formula & functional & remark & ΔE$_{hop}$, second easiest direction [eV] & E$_{exch}$, barrier for swapping with a top-layer atom [eV] \\
\hline
Co on Mo(110)-supported pseudomorphic bilayer Ag (one adatom) & RPBE & not checked against measurements; a lower site may have been missed; the added element's arrangement is assumed & 0.191 & 0.368 \\